{"compound": "free pair of neutral cadmium and iodine atoms", "system": "lowest-energy electronic solution found, vs. two non-interacting atoms", "method": "scalar-relativistic MP2", "remark": "not checked against measurements", "interaction energy (1.6 Å apart) [eV]": 21.85, "interaction energy (1.8 Å apart) [eV]": 8.819, "interaction energy (2 Å apart) [eV]": 2.822, "interaction energy (2.2 Å apart) [eV]": 0.152, "interaction energy (2.4 Å apart) [eV]": -0.897, "interaction energy (2.6 Å apart) [eV]": -1.158}
{"compound": "free pair of neutral manganese and krypton atoms", "system": "lowest-energy electronic solution found, vs. two non-interacting atoms", "method": "scalar-relativistic Hartree-Fock", "remark": "not checked against measurements", "interaction energy (0.6 Å apart) [eV]": 853.0, "interaction energy (0.7 Å apart) [eV]": 511.5, "interaction energy (0.8 Å apart) [eV]": 312.9, "interaction energy (0.9 Å apart) [eV]": 195.6, "interaction energy (1 Å apart) [eV]": 127.4, "interaction energy (1.1 Å apart) [eV]": 84.63}